First-principles data

r²SCAN gives Ba2Pt3SbO12 (R-3m) an average Bader charge of Ba of 1.71 e, an average Bader charge of Pt of 1.86 e, an average Bader charge of Sb of 3.05 e and an average Bader charge of O of -1.00 e.